When ZrRuSi (space group Pnma, No. 62) is calculated with r²SCAN+SOC (remark: doubtful: it includes the strain energy of another functional's geometry), the total energy with respect to the P-62m structure is 10.16 meV atom⁻¹.